DFT results

orthorhombic TiNiP [Pnma, #62] by r²SCAN → r2SCAN resistivity of a square wire of width 8 nm at 300 K 76.8 μΩ cm
orthorhombic HfTi2C3 [Immm, #71] by r²SCAN → r2SCAN resistivity of a square wire of width 8 nm at 300 K 38.8 μΩ cm